orthorhombic CaAuInGa (110) (Cmc2_1), 12.5 Å film
functional: MS1
electronic DOS in a window of about ±0.2 eV centered on the Fermi energy: 0.381 states/eV per atom

tetragonal RuIr3 (110) (P4/mmm), 9.5 Å film
functional: mBEEF
remark: doubtful
electronic DOS in a window of about ±0.2 eV centered on the Fermi energy: 0.982 states/eV per atom

tetragonal VWSn (110) (I4/mmm), 8.9 Å film
functional: HSE06
electronic DOS in a window of about ±0.2 eV centered on the Fermi energy: 0.364 states/eV per atom
degree of spin polarisation around EF: -47.36 %
highest spin magnetic moment among all atomic sites: 1.926 μB

BaPd2Al (Pmmn)
functional: PBEsol
electronic DOS in a window of about ±0.2 eV centered on the Fermi energy: 0.385 states/eV per atom